- hexagonal CrPd3Cu3 [P63/m, #176]: r2SCAN (remark: not the ground state) lowest optical phonon at the zone centre (negative if imaginary) 93.25 cm⁻¹
- tetragonal V5RhPt4 [P4/mmm, #123]: PET-OMat-S (machine-learned potential) lowest optical phonon at the zone centre (negative if imaginary) 50.96 cm⁻¹
- SrMgLaIn [P4mm]: PBEsol lowest optical phonon at the zone centre (negative if imaginary) 78.32 cm⁻¹
- Ti2IrGe2 [C2/m]: PBEsol lowest optical phonon at the zone centre (negative if imaginary) 78.82 cm⁻¹